monoclinic Ca2Cu3Ga2 in C2/m, monoclinic by DFT-r2SCAN -> ε″ (interband, 3 eV) 7.3, ε″ (interband, 5 eV) 5.4
cubic lutetium dodecaboride in Fm-3m, cubic by DFT-r2SCAN -> ε″ (interband, 0.5 eV) 6.7, ε″ (interband, 0.75 eV) 6.4, ε″ (interband, 1 eV) 5.9, ε″ (interband, 1.25 eV) 2.4, ε″ (interband, 1.5 eV) 1.3, ε″ (interband, 2 eV) 4.9
orthorhombic Zr3Rh2PdZnIn2 in Amm2, orthorhombic by DFT-r2SCAN -> ε″ (interband, 3 eV) 15, ε″ (interband, 5 eV) 9.8
tetragonal YScMo2 in P4mm, tetragonal by DFT-r2SCAN -> ε″ (interband, 0.5 eV) 81, ε″ (interband, 0.75 eV) 58, ε″ (interband, 1 eV) 41, ε″ (interband, 1.25 eV) 34, ε″ (interband, 1.5 eV) 31, ε″ (interband, 2 eV) 19
monoclinic Pd3BiSb in C2/m, monoclinic by DFT-r2SCAN -> ε″ (interband, 3 eV) 10, ε″ (interband, 5 eV) 8.2
orthorhombic Y2Rh5B4 in Fmmm, orthorhombic by DFT-r2SCAN -> ε″ (interband, 0.5 eV) 29, ε″ (interband, 0.75 eV) 33, ε″ (interband, 1 eV) 32, ε″ (interband, 1.25 eV) 31, ε″ (interband, 1.5 eV) 27, ε″ (interband, 2 eV) 20
Ti4AlC2Se in P-6m2 by DFT-r2SCAN -> ε″ (interband, 0.5 eV) 45, ε″ (interband, 0.75 eV) 47, ε″ (interband, 1 eV) 33, ε″ (interband, 1.25 eV) 28, ε″ (interband, 1.5 eV) 21, ε″ (interband, 2 eV) 17
monoclinic Y3CuGa3 in C2/m, monoclinic by DFT-r2SCAN -> ε″ (interband, 0.5 eV) 48, ε″ (interband, 0.75 eV) 43, ε″ (interband, 1 eV) 38, ε″ (interband, 1.25 eV) 29, ε″ (interband, 1.5 eV) 21, ε″ (interband, 2 eV) 14
tetragonal ordered Hf0.5Ti0.5AgGe2 in P4mm, tetragonal by DFT-r2SCAN -> ε″ (interband, 3 eV) 16, ε″ (interband, 5 eV) 10
W-phase YMgZn2 by DFT-r2SCAN -> ε″ (interband, 3 eV) 20, ε″ (interband, 5 eV) 5.3
trigonal CaLa2N in P-3m1, trigonal by r2SCAN+rVV10 -> ε″ (interband, 0.5 eV) 57, ε″ (interband, 0.75 eV) 41, ε″ (interband, 1 eV) 25, ε″ (interband, 1.25 eV) 22, ε″ (interband, 1.5 eV) 20, ε″ (interband, 2 eV) 6.8
tetragonal Sr3Mn2O5Cl2 in I4/mmm, tetragonal by r2SCAN+U -> ε″ (interband, 3 eV) 0.86, ε″ (interband, 5 eV) 1.3